Task: estimate the r2SCAN meta-GGA result for interstitial O at the asymmetric 35.4° grain boundary (1 -4 1)/(-11 -4 5) (Σ27) in bcc Mo (site ranked 18 of 87 from the most stable by a learned potential, 0.79 solute atoms per nm²) (remark: the solute changed the boundary's structure).
Answer: smallest distance between an oxygen atom and any molybdenum atom 2.11 Å, Bader-analysis charge state of the oxygen solute (negative = electrons gained) -1.26 e and Voronoi volume of the O solute 10.7 Å³